cubic perovskite caesium calcium chloride (space group Pm3̄m), +3% biaxial strain in the (110) plane / LDA / lowest q = 0 optical phonon frequency ν_opt (minus sign if imaginary) 33.08 1/cm
full-Heusler AlFe₂Nb (space group Fm3̄m), -1.5% biaxial strain in the (001) plane / PBEsol / lowest q = 0 optical phonon frequency ν_opt (minus sign if imaginary) 238.6 1/cm
TiNb3CN3 (space group P4/mmm) / PET-OMat-S (machine-learned potential) / lowest q = 0 optical phonon frequency ν_opt (minus sign if imaginary) -194.7 1/cm
Ge₇Si (space group P4̄3m), +1% biaxial strain in the (110) plane / PBEsol / lowest q = 0 optical phonon frequency ν_opt (minus sign if imaginary) 72.45 1/cm
CNb₃S₂ (space group P3̄m1) / MACE-MPA-0 (machine-learned potential) / lowest q = 0 optical phonon frequency ν_opt (minus sign if imaginary) 36.84 1/cm
MoS₄W, two-dimensional (2D) nanosheet, -0.5% biaxial strain in its plane / GFN1-xTB (tight binding) / lowest q = 0 optical phonon frequency ν_opt (minus sign if imaginary) 117.7 1/cm
Ge9Si (space group I-4m2) / PBE / lowest q = 0 optical phonon frequency ν_opt (minus sign if imaginary) 60.33 1/cm
rhombohedral antimony(III) selenide / PBE+D3 / lowest q = 0 optical phonon frequency ν_opt (minus sign if imaginary) 53.77 1/cm